## ordered BaCd0.5Zn0.5OS (space group No. 156)
rVV10 results
stiffness matrix element C33: 75.77 GPa
stiffness matrix element C44: 26.23 GPa
Voigt-Reuss-Hill Poisson ratio ν_VRH: 0.326
vL (polycrystal): 4.209 km s⁻¹
shear sound speed (polycrystalline): 2.141 km s⁻¹
Debye temperature from elastic constants: 250.6 K

## Cu2SiS2Te (space group Imm2)
PBEsol results
harmonic mean of the directional hole effective masses: 0.289 m_0
polycrystalline shear modulus in the Voigt-Reuss-Hill approximation: 33.63 GPa
E_VRH: 88.43 GPa
Voigt-Reuss-Hill Poisson ratio ν_VRH: 0.315
vL (polycrystal): 5.057 km s⁻¹

## NbFeIrNi (space group No. 47), -4.5% biaxial strain in the (001) plane
LDA results
computed energy band gap: 0.00 eV

## RuPt3GeSi3 (space group No. 146)
LDA results
computed energy band gap: 0.00 eV

## HgMoF6 (space group No. 148)
r²SCAN results
computed energy band gap: 0.74 eV

## GdOCl (space group P4/nmm)
optB86b-vdW+U+SOC results
total magnetic moment per atom: 2.32 μB/atom

## UMo2 (space group Cmcm)
OFR2 results
DOS near EF (about ±0.4 eV): 1.882 states/eV per atom

## Pb4SnS2Se3 (space group No. 166), -2% biaxial strain in the (0001) plane
r²SCAN results
ΔE vs. the undeformed cell: 5.817 meV/atom
average of the two in-plane principal stresses (tension taken as positive): -1.657 GPa

## ordered Zn0.5Cd0.5Se2 (space group No. 14)
PBEsol+D3(BJ) results
remark: doubtful: it includes the strain energy of another functional's geometry
formation energy per atom: -0.30 eV per atom

## Na2LiWO3H3 (space group No. 146)
PBEsol results
mean atomic volume: 12.3 Å3/atom

## Mo3VS3Se5 (space group No. 156)
GAM results
total magnetic moment per atom: 0.07 μB/atom

## Mg4Pd6SnPb (space group C2/m)
PET-OMat-S (machine-learned potential) results
mean atomic volume: 17.3 Å3/atom

## Sc4PtPd2Zn (space group No. 166)
PBEsol results
mean atomic volume: 17.5 Å3/atom

## Ti5Au (space group No. 12)
PET-MAD-S 1.6 (machine-learned potential) results
remark: doubtful: it relaxed to a cell whose proportions differ from the given one's by over 8%
min. optical phonon freq. at Γ (imag. as negative): 104.4 cm⁻¹

## Pt3S2Se2Te2 (space group No. 156)
r2SCAN+rVV10 results
DOS near EF (about ±0.2 eV): 0.345 states/eV per atom

## WRu4NiAl2 (space group No. 166), +1.2% biaxial strain in the (10-10) plane
HSEsol results
computed energy band gap: 0.00 eV